Compound & Symmetry & Case & Method & Result & measured \\
\hline
RbLiTa2O6 & Fm-3m & - & PBEsol & density 7.235 g/cm³; mean distance to the nearest neighbour 2.156 Å; lattice constant a 7.965 Å; mean distance from the Rb site to its 12 nearest neighbours 2.816 Å & - \\
rock-salt NY & Fm-3m, no. 225 & uniaxial strain ε = -1.6% along [110] & PBE & density 5.880 g/cm³; mean distance to the nearest neighbour 2.432 Å; shortest distance from N to its first shell of neighbours 2.432 Å; longest distance from N to its first shell of neighbours 2.456 Å; mean transverse strain 0.316 % & unstrained NY (cubic, Fm-3m): density = 5.87 g/cm³ \\
L12 AlPt3 & - & (001) biaxial strain, ε = +0.8% & r2SCAN & density 17.13 g/cm³; mean distance to the nearest neighbour 2.751 Å; shortest distance from Al to its first shell of neighbours 2.751 Å; longest distance from Al to its first shell of neighbours 2.773 Å; strain normal to the (001) plane -0.860 % & unstrained AlPt3 (phase not stated): density = 17.453 g/cm³ (X-ray) \\
Al3C2Si & P63/mmc, no. 194 & - & PBEsol & density 3.139 g/cm³; mean distance to the nearest neighbour 2.164 Å; lattice constant a 3.006 Å; lattice constant c 17.99 Å; mean distance from the Al site to its first shell of neighbours 2.076 Å & - \\
F4GaK & I-4m2, no. 119 & - & PBE & density 2.950 g/cm³; mean distance to the nearest neighbour 1.977 Å; lattice constant a 7.505 Å; lattice constant c 3.694 Å; mean distance from the K site to its 8 nearest neighbours 2.855 Å & - \\
ZrHf3Si4 & Cmc21 & Cmc21 order with 50% unlike pairs & r2SCAN & density 8.986 g/cm³; mean distance to the nearest neighbour 2.580 Å; lattice constant a 7.551 Å; lattice constant b 10.49 Å; lattice constant c 6.896 Å & - \\
Mn3Se2Te & P3m1, no. 156 & - & PBEsol & density 5.483 g/cm³; mean distance to the nearest neighbour 2.436 Å; lattice constant a 3.931 Å; lattice constant c 20.38 Å; mean distance from the Mn site to its first shell of neighbours 2.491 Å & - \\
Cu2Ni & Fm-3m, no. 225 & - & PBEsol & density 7.918 g/cm³; mean distance to the nearest neighbour 2.330 Å; lattice constant a 5.381 Å; mean distance from the Cu site to its 4 nearest neighbours 2.330 Å & - \\
zinc-blende GaSb & F-43m, no. 216 & - & PBEsol & density 5.569 g/cm³; mean distance to the nearest neighbour 2.647 Å; lattice constant a 6.113 Å; mean distance from the Sb site to its 4 nearest neighbours 2.647 Å & density = 5610 kg/m³ (zincblende, 298 K), a = 6.1 Å (zincblende, 298 K) \\
Bi3Fe3S8 & R-3m & - & PBE & density 5.394 g/cm³; mean distance to the nearest neighbour 2.447 Å; lattice constant a 7.705 Å; lattice constant c 18.88 Å; mean distance from the Bi site to its 6 nearest neighbours 2.810 Å & - \\
VHfCN & R3m & - & PBE & density 10.09 g/cm³; mean distance to the nearest neighbour 2.159 Å; lattice constant a 3.108 Å; lattice constant c 15.09 Å; mean distance from the V site to its 6 nearest neighbours 2.145 Å & - \\
δ′-NNb & - & NiAs-type starting geometry & PBE & density 8.122 g/cm³; mean distance to the nearest neighbour 2.240 Å; lattice constant a 2.935 Å; lattice constant c 5.861 Å; shortest distance from Nb to another atom 2.240 Å & a = 2.968, c = 5.549 Å (δ', anti-NiAs type, 298 K); NNb (phase not stated): density = 8470 kg/m³ \\
CdCu2O3 & P3m1 & - & PBEsol & density 6.333 g/cm³; mean distance to the nearest neighbour 1.987 Å; lattice constant a 3.269 Å; lattice constant c 16.29 Å; mean distance from the Cu site to its 4 nearest neighbours 1.953 Å & - \\
Al3La2O9Sc & Cmmm, no. 65 & - & r2SCAN & density 5.848 g/cm³; mean distance to the nearest neighbour 2.001 Å; lattice constant a 5.283 Å; lattice constant b 15.78 Å; lattice constant c 3.731 Å; mean distance from the Sc site to its 12 nearest neighbours 2.592 Å & - \\
Bi2Cd2Te5 & P-3m1, no. 164 & - & rev-vdW-DF2 & density 6.998 g/cm³; mean distance to the nearest neighbour 2.984 Å; lattice constant a 4.525 Å; lattice constant c 17.14 Å; mean distance from the Cd site to its 3 nearest neighbours 2.773 Å & - \\
ordered Sn0.5Ge0.5N & R3m, no. 160 & - & PBE & density 5.085 g/cm³; mean distance to the nearest neighbour 1.969 Å; lattice constant a 3.200 Å; mean distance from the Sn site to its 4 nearest neighbours 2.450 Å & - \\